{"compound": "reaction Mo(acac)3* → Mo(CH3C(O)CC(CH3)O)(acac)2* + H* on Mo(110) precovered with 3.4 C2H5 per nm²", "system": "1.75 nm² cell, acac: acetylacetonate", "method": "rev-vdW-DF2", "C-H bond length in the transition state (breaking bond) [Å]": 1.53, "abs(ν_imag) at the TS, rigid slab [cm⁻¹]": 971, "net Bader charge of the adsorbate at the transition state [e]": -3.11, "ZPE correction to the forward barrier [eV]": -0.12}
{"compound": "reaction Cu(hfac)(cod)* → Cu(CF3C(O)CC(CF3)O)(cod)* + H* on Al-terminated θ-CuAl2(001) precovered with 3.8 C2H5 per nm²", "system": "1.83 nm² cell, cod: 1,5-cyclooctadiene, hfac: hexafluoroacetylacetonate", "method": "rev-vdW-DF2", "remark": "the surface itself rearranges; the layer rearranges into a higher form than its reference, and a lower one may exist", "C-H bond length in the transition state (breaking bond) [Å]": 1.75, "abs(ν_imag) at the TS, rigid slab [cm⁻¹]": 1068, "net Bader charge of the adsorbate at the transition state [e]": -3.40, "ZPE correction to the forward barrier [eV]": -0.23}
{"compound": "reaction CoCp2* → Co(cyclo[CCHCHCHCH])(Cp)* + H* on Co/Si-terminated CoSi(100) precovered with 3.8 I per nm²", "system": "1.56 nm² of surface per periodic cell", "method": "rev-vdW-DF2", "remark": "the search may have missed a lower arrangement of the layer", "C-H bond length in the transition state (breaking bond) [Å]": 1.57, "abs(ν_imag) at the TS, rigid slab [cm⁻¹]": 724, "net Bader charge of the adsorbate at the transition state [e]": 0.31, "ZPE correction to the forward barrier [eV]": -0.13}
{"compound": "H loss from adsorbed CHC to give C2* and H* on Al/Rh-terminated RhAl(110) with 15.8 atoms/nm² of predeposited Al", "system": "1.01 nm² of surface per periodic cell", "method": "rev-vdW-DF2", "remark": "the surface itself rearranges", "C-H bond length in the transition state (breaking bond) [Å]": 1.57, "abs(ν_imag) at the TS, rigid slab [cm⁻¹]": 1042, "ZPE correction to the forward barrier [eV]": -0.16}
{"compound": "CH2* → CH* + H* on Co/Si-terminated CoSi2(110)", "method": "rev-vdW-DF2", "remark": "a much lower path may exist", "C-H bond length in the transition state (breaking bond) [Å]": 1.68, "abs(ν_imag) at the TS, rigid slab [cm⁻¹]": 640, "net Bader charge of the adsorbate at the transition state [e]": -1.38, "ZPE correction to the forward barrier [eV]": -0.14}
{"compound": "decomposition of surface-bound CH3CH2OH to surface-bound CH2CH2OH and H on Ir(111) with 2.9 coadsorbed PF3 per nm²", "system": "1.03 nm² of surface per periodic cell", "method": "rev-vdW-DF2", "C-H bond length in the transition state (breaking bond) [Å]": 1.47, "abs(ν_imag) at the TS, rigid slab [cm⁻¹]": 797, "net Bader charge of the adsorbate at the transition state [e]": 0.15, "ZPE correction to the forward barrier [eV]": -0.14}
{"compound": "Ni(CH2CHCH2)2(a) → Ni(CH2CHCH2)(CH2CCH2)(a) + H(a) on Si-terminated NiSi2(111) predosed to a coverage of 7.8 Cl atoms/nm²", "system": "1.15 nm² of surface per periodic cell", "method": "rev-vdW-DF2", "remark": "the surface itself rearranges; the layer rearranges into a higher form than its reference, and a lower one may exist", "C-H bond length in the transition state (breaking bond) [Å]": 1.77, "abs(ν_imag) at the TS, rigid slab [cm⁻¹]": 654, "net Bader charge of the adsorbate at the transition state [e]": -0.26, "ZPE correction to the forward barrier [eV]": -0.19}
{"compound": "reaction Ti(N(CH3)2)2Cl2* → Ti(CH3NCH2)(N(CH3)2)Cl2* + H* on Al-terminated γ-TiAl(110) precovered with 3.7 CH3CH(CH2)CH3 per nm²", "system": "1.37 nm² of surface per periodic cell", "method": "rev-vdW-DF2", "remark": "the barrier may be too high, as the path starts above the reactants' lowest state; the surface itself rearranges; the layer rearranges into a higher form than its reference, and a lower one may exist; may include a further rebuilding of the surface", "C-H bond length in the transition state (breaking bond) [Å]": 2.13, "abs(ν_imag) at the TS, rigid slab [cm⁻¹]": 73, "net Bader charge of the adsorbate at the transition state [e]": -0.51, "ZPE correction to the forward barrier [eV]": -0.17}
{"compound": "reaction Ti(N(CH3)2)2Cl2* → Ti(CH3NCH2)(N(CH3)2)Cl2* + H* on Al-terminated Al3Ti(110) precovered with 2.9 N(CH3)2 per nm²", "system": "1.4 nm² of surface per periodic cell", "method": "rev-vdW-DF2", "remark": "the program warned about an electronic state; the layer rearranges into a higher form than its reference, and a lower one may exist", "C-H bond length in the transition state (breaking bond) [Å]": 2.04, "abs(ν_imag) at the TS, rigid slab [cm⁻¹]": 153, "ZPE correction to the forward barrier [eV]": -0.15}
{"compound": "reaction of adsorbed cyclo[CH(O)CHCHCHCHCH] with adsorbed O to adsorbed cyclo[CCHCH(O)CHCHCH] and OH on W(110)", "method": "rev-vdW-DF2", "C-H bond length in the transition state (breaking bond) [Å]": 1.62, "H-O bond length in the transition state (forming bond) [Å]": 1.22, "abs(ν_imag) at the TS, rigid slab [cm⁻¹]": 1469, "net Bader charge of the adsorbate at the transition state [e]": -2.70, "ZPE correction to the forward barrier [eV]": -0.15}
{"compound": "the reaction CCHCHCHO* → CCHCHCO* + H* on Pt(111)", "method": "rev-vdW-DF2", "C-H bond length in the transition state (breaking bond) [Å]": 1.56, "abs(ν_imag) at the TS, rigid slab [cm⁻¹]": 619, "net Bader charge of the adsorbate at the transition state [e]": -0.17, "ZPE correction to the forward barrier [eV]": -0.14}
{"compound": "surface reaction CH2C(CH2)N* → CH2C(CH)N* + H* over η2-CuAl(001) (Al/Cu termination, b < c < a setting)", "method": "rev-vdW-DF2", "C-H bond length in the transition state (breaking bond) [Å]": 1.88, "abs(ν_imag) at the TS, rigid slab [cm⁻¹]": 902, "net Bader charge of the adsorbate at the transition state [e]": -2.59, "ZPE correction to the forward barrier [eV]": -0.18}
{"compound": "CH3CHCH3* → CH3CHCH2* + H* on Si/Ti-terminated Ti5Si3(0001)", "method": "rev-vdW-DF2", "remark": "the program warned about an electronic state; the barrier may be too low, as DFT didn't follow the whole path", "C-H bond length in the transition state (breaking bond) [Å]": 1.73, "abs(ν_imag) at the TS, rigid slab [cm⁻¹]": 376, "net Bader charge of the adsorbate at the transition state [e]": -1.20, "ZPE correction to the forward barrier [eV]": -0.16}
{"compound": "CH3CH2CH2* → CH3CHCH2* + H* on Hf/N-terminated HfN(100)", "method": "rev-vdW-DF2", "C-H bond length in the transition state (breaking bond) [Å]": 1.86, "abs(ν_imag) at the TS, rigid slab [cm⁻¹]": 518, "net Bader charge of the adsorbate at the transition state [e]": -0.63, "ZPE correction to the forward barrier [eV]": -0.15}
{"compound": "CH3C(CH)CH3* → CH3C(C)CH3* + H* on the Si-terminated Mo5Si3(110) surface", "method": "rev-vdW-DF2", "C-H bond length in the transition state (breaking bond) [Å]": 1.58, "abs(ν_imag) at the TS, rigid slab [cm⁻¹]": 845, "net Bader charge of the adsorbate at the transition state [e]": -1.13, "ZPE correction to the forward barrier [eV]": -0.15}
{"compound": "reaction NiCp(NO)* → Ni(cyclo[CCHCHCHCH])(NO)* + H* on Ni/Si-terminated NiSi(111) precovered with 4.3 I per nm²", "system": "1.16 nm² of surface per periodic cell", "method": "rev-vdW-DF2", "remark": "the barrier may be too high, as the path starts above the reactants' lowest state; the layer rearranges into a higher form than its reference, and a lower one may exist", "C-H bond length in the transition state (breaking bond) [Å]": 1.56, "abs(ν_imag) at the TS, rigid slab [cm⁻¹]": 1315, "net Bader charge of the adsorbate at the transition state [e]": -2.51, "ZPE correction to the forward barrier [eV]": -0.19}
{"compound": "reaction Sc(MeCp)3* → Sc(cyclo[C(CH2)CHCHCHCH])(MeCp)2* + H* on Al/Sc-terminated Al3Sc(111) precovered with 2.0 (MeCp) per nm²", "system": "2.03 nm² of surface per periodic cell", "method": "rev-vdW-DF2", "remark": "the surface itself rearranges", "C-H bond length in the transition state (breaking bond) [Å]": 1.62, "abs(ν_imag) at the TS, rigid slab [cm⁻¹]": 905, "net Bader charge of the adsorbate at the transition state [e]": -0.86, "ZPE correction to the forward barrier [eV]": -0.21}
{"compound": "reaction Ru(dmbd)(CO)3* + O* → Ru(CH3C(CH)C(CH2)CH3)(CO)3* + OH* on Ru(10-15)", "system": "dmbd: 2,3-dimethylbutadiene", "method": "rev-vdW-DF2", "remark": "the barrier may be far too high, as the path may not begin at the reactant's lowest pose", "C-H bond length in the transition state (breaking bond) [Å]": 1.49, "H-O bond length in the transition state (forming bond) [Å]": 1.26, "abs(ν_imag) at the TS, rigid slab [cm⁻¹]": 1632, "net Bader charge of the adsorbate at the transition state [e]": -1.81, "ZPE correction to the forward barrier [eV]": -0.15}
{"compound": "the reaction Ru(chd)(CO)3* → Ru(cyclo[CH2CHCHCHCHCH])(CO)3* + H* on Al-terminated RuAl(100) precovered with 14.9 Al per nm²", "system": "1.61 nm² cell, chd: 1,3-cyclohexadiene", "method": "rev-vdW-DF2", "remark": "the layer is metastable", "C-H bond length in the transition state (breaking bond) [Å]": 1.75, "abs(ν_imag) at the TS, rigid slab [cm⁻¹]": 484, "net Bader charge of the adsorbate at the transition state [e]": -3.59, "ZPE correction to the forward barrier [eV]": -0.24}
{"compound": "CH2CHNCH2* → CH2NCHCH* + H* on the Al-terminated Ni2Al3(10-11) surface", "method": "rev-vdW-DF2", "C-H bond length in the transition state (breaking bond) [Å]": 1.67, "abs(ν_imag) at the TS, rigid slab [cm⁻¹]": 1107, "net Bader charge of the adsorbate at the transition state [e]": -2.25, "ZPE correction to the forward barrier [eV]": -0.20}
{"compound": "reaction Zr(CH3)2Cp2* → Zr(CH2)(CH3)Cp2* + H* on Al-terminated D023-ZrAl3(110)", "method": "rev-vdW-DF2", "remark": "the barrier may be too low, as DFT didn't follow the whole path", "C-H bond length in the transition state (breaking bond) [Å]": 1.51, "abs(ν_imag) at the TS, rigid slab [cm⁻¹]": 1136, "net Bader charge of the adsorbate at the transition state [e]": -0.98, "ZPE correction to the forward barrier [eV]": -0.15}
{"compound": "CH3NC(CH3)NC* + O* → CH2NC(CH3)NC* + OH* on Co(0001)", "method": "rev-vdW-DF2", "C-H bond length in the transition state (breaking bond) [Å]": 1.47, "H-O bond length in the transition state (forming bond) [Å]": 1.19, "abs(ν_imag) at the TS, rigid slab [cm⁻¹]": 1324, "net Bader charge of the adsorbate at the transition state [e]": -1.51, "ZPE correction to the forward barrier [eV]": -0.15}
{"compound": "the reaction Rh(MeCp)(chd)* → Rh(cyclo[CH2CHCHCHCHCH])(MeCp)* + H* on Rh(111) precovered with 1.3 (MeCp) per nm²", "system": "1.57 nm² cell, chd: 1,3-cyclohexadiene", "method": "rev-vdW-DF2", "C-H bond length in the transition state (breaking bond) [Å]": 1.49, "abs(ν_imag) at the TS, rigid slab [cm⁻¹]": 861, "net Bader charge of the adsorbate at the transition state [e]": 0.02, "ZPE correction to the forward barrier [eV]": -0.15}
{"compound": "cleavage of one H atom from adsorbed CH3CCHCCH to form CH2CCHCCH* and H* on the Sc/Si termination of ScSi(010) (axes chosen so that c < a < b)", "method": "rev-vdW-DF2", "C-H bond length in the transition state (breaking bond) [Å]": 1.75, "abs(ν_imag) at the TS, rigid slab [cm⁻¹]": 872, "net Bader charge of the adsorbate at the transition state [e]": -3.06, "ZPE correction to the forward barrier [eV]": -0.16}
{"compound": "CH2CHCH* → CHCHCH* + H* on the Al-terminated NiAl(100) surface", "method": "rev-vdW-DF2", "C-H bond length in the transition state (breaking bond) [Å]": 1.64, "abs(ν_imag) at the TS, rigid slab [cm⁻¹]": 965, "net Bader charge of the adsorbate at the transition state [e]": -2.29, "ZPE correction to the forward barrier [eV]": -0.15}